MgCl2 in Pnnm, temperature: 300 | Boltzmann equation in PET-OMAD (on a structure that the potential relaxed and DFT didn't) | mean lattice thermal conductivity κL at room temperature (BTE, machine learning potential): 3.20 W/mK | lattice thermal conductivity along the most conductive direction at room temperature from the Boltzmann transport equation with a machine-learned potential: 4.20 W/mK | min. principal κL (300 K, BTE, MLIP): 2.60 W/mK | lattice thermal conductivity anisotropy ratio κ_max/κ_min at room temperature (BTE, machine-learned potential): 1.58 | average lattice thermal conductivity without isotope scattering at room temperature from the Boltzmann transport equation with a machine-learned interatomic potential: 3.30 W/mK | average phonon linewidth as a percentage of frequency at room temperature from a BTE calculation with a machine learning potential (MLP): 3.3 %
YBO3 in C2/c, temperature: 300 | Boltzmann equation in PET-MAD, on a structure that the potential relaxed and DFT didn't | mean lattice thermal conductivity κL at room temperature (BTE, machine learning potential): 6.09 W/mK | lattice thermal conductivity along the most conductive direction at room temperature from the Boltzmann transport equation with a machine-learned potential: 6.48 W/mK | min. principal κL (300 K, BTE, MLIP): 5.70 W/mK | lattice thermal conductivity anisotropy ratio κ_max/κ_min at room temperature (BTE, machine-learned potential): 1.14 | average lattice thermal conductivity without isotope scattering at room temperature from the Boltzmann transport equation with a machine-learned interatomic potential: 6.10 W/mK | average phonon linewidth as a percentage of frequency at room temperature from a BTE calculation with a machine learning potential (MLP): 1.7 %